DFT results

We ran r²SCAN on the (111) surface of Ti3Zn (Pm-3m) and found that its WF is 4.37 eV.
When the CsCl-type LaZn(210) surface is calculated with r²SCAN, the WF is 2.97 eV.
When the body-centered cubic Nb(321) surface is calculated with r²SCAN, the WF is 4.08 eV. Experiment gives Nb (bcc, Im-3m) a work function of 3.99 eV (thermal work function).
We ran r²SCAN on the C2 Hf1 Nb1(10$\bar{1}$4) surface (R$\bar{3}$m, #166) and found that its WF is 3.57 eV.
When the Nb5 P4 Pd4(100) surface (I4/m, #87) is calculated with r²SCAN, the WF is 4.34 eV.
We ran r²SCAN on the Cd1 Zr2(103) surface (I4/mmm, #139) and found that its WF is 4.18 eV.
We ran r²SCAN on the omega-phase Ti(11$\bar{2}$2) surface and found that its WF is 3.84 eV. Experimentally, Ti (hcp, P63/mmc) has a work function of 4.33 eV.
When the (111) surface of L12 TaIr3 (Pm-3m) is calculated with r²SCAN, the WF is 5.34 eV.
When the (100) surface of cubic ReO3 (Pm-3m) is calculated with GGA-PBE, the WF is 5.90 eV. In experiments on ReO3 (Pm-3m), the work function is 6.75 eV (film, polycrystalline).
We ran r²SCAN on the (112) surface of Mn6Zn2N (I4/mmm) and found that its WF is 4.10 eV.
When the Co1 Y1(110) surface (Pm$\bar{3}$m, #221) is calculated with r²SCAN, the WF is 3.76 eV.
We ran r²SCAN on the B2 TiNi(211) surface (no spin) and found that its WF is 3.79 eV.
We ran r²SCAN on the B1 Pd3(100) surface (Pnma, #62) and found that its WF is 4.41 eV.
When the Ni2 Sc1 Zn1(110) surface (Fm$\bar{3}$m, #225) (no spin) is calculated with r²SCAN, the WF is 3.91 eV.
We ran r²SCAN on the (11-20) surface of PdB (P63/mmc) and found that its WF is 4.93 eV.
When the (100) surface of NiRhP (P4/nmm) (no spin) is calculated with r²SCAN, the WF is 4.98 eV.